Relaxed structures from a DFT study of the reaction Si(SiH3)4(g) → Si(SiH3)3* + SiH3* (dissociative adsorption) at two bonded surface atoms (bare Ge and bare Ge) on otherwise H-covered Ge(110)

They can include metastable forms and reference structures, such as a clean host or a free molecule. Learned potentials proposed many of the starting structures, and made any amorphous part.

A slab (Ge60H34Si5), relaxed in r2SCAN+rVV10 with the first 24 atoms held:
99
Lattice="12.0007 0 0 0 11.3144 0 0 0 30" pbc="T T F"
H 0 0.889 6
H 4 0.889 6
H 8.001 0.889 6
H 2 3.354 6
H 6 3.354 6
H 10.001 3.354 6
H 0 6.546 6
H 4 6.546 6
H 8.001 6.546 6
H 2 9.011 6
H 6 9.011 6
H 10.001 9.011 6
Ge 0 0 7.257
Ge 4 0 7.257
Ge 8.001 0 7.257
Ge 2 4.243 7.257
Ge 6 4.243 7.257
Ge 10.001 4.243 7.257
Ge 0 5.657 7.257
Ge 4 5.657 7.257
Ge 8.001 5.657 7.257
Ge 2 9.9 7.257
Ge 6 9.9 7.257
Ge 10.001 9.9 7.257
Ge 4.004 1.412 9.237
Ge 7.995 1.411 9.24
Ge 11.998 1.413 9.238
Ge 1.999 2.819 9.229
Ge 6 2.83 9.233
Ge 9.997 2.825 9.236
Ge 0 7.076 9.232
Ge 4 7.071 9.245
Ge 8.001 7.073 9.237
Ge 2.002 8.484 9.236
Ge 6 8.483 9.236
Ge 10 8.487 9.238
Ge 5.996 4.245 11.218
Ge 9.996 4.246 11.223
Ge 2.008 4.256 11.206
Ge 7.996 5.662 11.231
Ge 11.999 5.661 11.223
Ge 2.005 9.893 11.232
Ge 5.995 9.877 11.24
Ge 9.997 9.903 11.231
Ge 0.007 11.312 11.232
Ge 4.005 11.306 11.225
Ge 7.99 11.31 11.236
Ge 4.004 5.673 11.257
Ge 4.03 1.412 13.21
Ge 7.985 1.422 13.223
Ge 11.994 1.422 13.224
Ge 2.018 2.806 13.196
Ge 9.994 2.825 13.209
Ge 6.001 2.861 13.221
Ge 7.992 7.057 13.24
Ge 11.998 7.097 13.202
Ge 2.02 8.48 13.227
Ge 5.973 8.451 13.237
Ge 9.98 8.488 13.223
Ge 3.975 6.999 13.327
Ge 2.189 4.551 14.901
Ge 10.002 4.244 15.182
Ge 5.909 4.308 15.177
Ge 0.007 5.629 15.163
Ge 7.982 5.606 15.203
Ge 2.001 9.924 15.193
Ge 5.998 9.902 15.195
Ge 9.994 9.921 15.192
Ge 4.008 11.302 15.187
Ge 7.99 11.302 15.193
Ge 11.998 11.302 15.191
Ge 4.075 5.94 15.626
H 4.022 0.894 16.436
H 11.986 0.892 16.442
H 2.202 3.225 16.404
H 6.01 3.319 16.364
H 10.038 3.346 16.435
H 0.044 6.528 16.412
H 8.017 6.518 16.446
H 10.004 9.029 16.448
H 7.986 0.876 16.452
H 2.002 9.04 16.455
H 5.991 9.028 16.464
Si 1.832 3.147 17.889
H 0.395 3.515 17.952
H 1.715 7.1 17.989
H 1.999 1.713 18.238
H 6.21 4.941 18.463
H 5.65 2.598 18.815
H 3.97 7.554 18.782
Si 2.711 6.817 19.049
Si 3.136 4.517 19.248
Si 5.419 3.988 19.281
H 2.154 7.283 20.349
H 5.868 4.093 20.695
Si 2.334 3.885 21.359
H 0.874 4.141 21.461
H 2.58 2.442 21.611
H 3.032 4.677 22.404

A slab (Ge60H34Si5), relaxed in r2SCAN+rVV10 with the first 24 atoms held:
99
Lattice="12.0007 0 0 0 11.3144 0 0 0 30" pbc="T T F"
H 0 0.889 6
H 4 0.889 6
H 8.001 0.889 6
H 2 3.354 6
H 6 3.354 6
H 10.001 3.354 6
H 0 6.546 6
H 4 6.546 6
H 8.001 6.546 6
H 2 9.011 6
H 6 9.011 6
H 10.001 9.011 6
Ge 0 0 7.257
Ge 4 0 7.257
Ge 8.001 0 7.257
Ge 2 4.243 7.257
Ge 6 4.243 7.257
Ge 10.001 4.243 7.257
Ge 0 5.657 7.257
Ge 4 5.657 7.257
Ge 8.001 5.657 7.257
Ge 2 9.9 7.257
Ge 6 9.9 7.257
Ge 10.001 9.9 7.257
Ge 4.005 1.414 9.236
Ge 7.995 1.412 9.24
Ge 11.998 1.414 9.237
Ge 2 2.819 9.229
Ge 6.001 2.832 9.236
Ge 9.998 2.826 9.236
Ge 0.001 7.078 9.232
Ge 4.002 7.072 9.243
Ge 8.002 7.074 9.237
Ge 2.004 8.485 9.236
Ge 6.001 8.484 9.236
Ge 10.001 8.488 9.238
Ge 0.008 0.001 11.23
Ge 7.991 0 11.238
Ge 5.998 4.247 11.224
Ge 2.01 4.26 11.205
Ge 9.997 4.25 11.221
Ge 0 5.664 11.224
Ge 7.996 5.664 11.231
Ge 2.007 9.898 11.229
Ge 5.996 9.88 11.241
Ge 9.999 9.907 11.229
Ge 4.007 11.31 11.225
Ge 4.007 5.675 11.253
Ge 4.034 1.418 13.211
Ge 7.988 1.428 13.225
Ge 11.995 1.427 13.221
Ge 2.021 2.811 13.197
Ge 9.997 2.832 13.208
Ge 6.004 2.869 13.234
Ge 0 7.103 13.201
Ge 7.994 7.062 13.237
Ge 2.023 8.484 13.222
Ge 5.975 8.454 13.237
Ge 9.981 8.491 13.219
Ge 3.974 7 13.32
Ge 2.196 4.561 14.898
Ge 5.911 4.323 15.191
Ge 10.005 4.253 15.18
Ge 0.013 5.635 15.163
Ge 7.986 5.618 15.202
Ge 2.004 9.929 15.187
Ge 6.003 9.908 15.195
Ge 9.996 9.923 15.189
Ge 4.011 11.304 15.185
Ge 7.996 11.307 15.193
Ge 11.999 11.304 15.183
Ge 4.075 5.963 15.629
H 4.025 0.896 16.435
H 11.982 0.89 16.437
H 2.176 3.225 16.409
H 6.02 3.353 16.394
H 10.036 3.352 16.43
H 0.06 6.532 16.417
H 8.03 6.532 16.444
H 1.997 9.044 16.448
H 10.008 9.031 16.446
H 7.998 0.88 16.454
H 6.001 9.036 16.466
H 0.247 3.243 17.842
Si 1.717 3.037 17.857
H 2.118 7.371 18.022
H 2.027 1.618 18.169
H 5.712 5.361 18.38
H 5.553 3.044 19.094
Si 2.756 4.506 19.336
Si 1.819 6.646 19.278
Si 5.097 4.432 19.358
H 0.347 6.521 19.443
H 2.362 7.416 20.428
H 5.527 4.821 20.728
H 0.622 3.381 21.418
Si 2.094 3.58 21.388
H 2.753 2.265 21.596
H 2.476 4.488 22.499

A slab (Ge60H34Si5), relaxed in r2SCAN+rVV10 with the first 24 atoms held:
99
Lattice="12.0007 0 0 0 11.3144 0 0 0 30" pbc="T T F"
H 0 0.889 6
H 4 0.889 6
H 8.001 0.889 6
H 2 3.354 6
H 6 3.354 6
H 10.001 3.354 6
H 0 6.546 6
H 4 6.546 6
H 8.001 6.546 6
H 2 9.011 6
H 6 9.011 6
H 10.001 9.011 6
Ge 0 0 7.257
Ge 4 0 7.257
Ge 8.001 0 7.257
Ge 2 4.243 7.257
Ge 6 4.243 7.257
Ge 10.001 4.243 7.257
Ge 0 5.657 7.257
Ge 4 5.657 7.257
Ge 8.001 5.657 7.257
Ge 2 9.9 7.257
Ge 6 9.9 7.257
Ge 10.001 9.9 7.257
Ge 4.005 1.413 9.236
Ge 7.996 1.412 9.239
Ge 11.998 1.414 9.238
Ge 2 2.819 9.23
Ge 6.001 2.83 9.233
Ge 9.998 2.827 9.237
Ge 0.001 7.077 9.231
Ge 4.001 7.071 9.244
Ge 8.002 7.074 9.237
Ge 2.003 8.485 9.236
Ge 6.001 8.483 9.236
Ge 10.001 8.488 9.238
Ge 0.008 0 11.232
Ge 5.999 4.248 11.217
Ge 9.998 4.249 11.223
Ge 2.01 4.259 11.208
Ge 0 5.663 11.223
Ge 7.998 5.665 11.231
Ge 2.007 9.895 11.231
Ge 5.997 9.88 11.239
Ge 10 9.905 11.231
Ge 4.006 11.307 11.224
Ge 7.992 11.312 11.236
Ge 4.007 5.675 11.256
Ge 4.032 1.416 13.209
Ge 7.987 1.425 13.222
Ge 11.996 1.423 13.225
Ge 2.02 2.809 13.198
Ge 9.996 2.827 13.209
Ge 6.003 2.865 13.22
Ge 0.001 7.1 13.2
Ge 7.994 7.06 13.24
Ge 2.023 8.484 13.227
Ge 5.978 8.456 13.236
Ge 9.982 8.491 13.225
Ge 3.98 7.006 13.322
Ge 2.192 4.56 14.899
Ge 10.002 4.246 15.182
Ge 5.908 4.312 15.177
Ge 0.006 5.631 15.161
Ge 7.982 5.609 15.202
Ge 2.006 9.928 15.194
Ge 6.004 9.908 15.194
Ge 9.997 9.926 15.194
Ge 0.001 11.307 15.194
Ge 4.013 11.306 15.185
Ge 7.994 11.308 15.193
Ge 4.078 5.953 15.622
H 4.029 0.899 16.434
H 11.994 0.899 16.444
H 2.25 3.238 16.406
H 6.004 3.322 16.363
H 10.038 3.349 16.436
H 0.039 6.534 16.408
H 8.019 6.522 16.445
H 7.988 0.884 16.452
H 2.008 9.045 16.456
H 6 9.034 16.463
H 10.004 9.034 16.451
Si 1.902 3.161 17.897
H 0.462 3.513 17.978
H 1.677 7.095 17.956
H 2.087 1.73 18.251
H 6.211 5.087 18.314
H 3.901 7.639 18.778
H 5.813 2.774 18.953
Si 2.668 6.855 19.03
Si 3.187 4.574 19.233
Si 5.497 4.192 19.256
H 2.076 7.306 20.32
H 5.96 4.494 20.637
Si 2.447 3.915 21.36
H 0.969 4.024 21.458
H 2.836 2.509 21.643
H 3.061 4.797 22.385
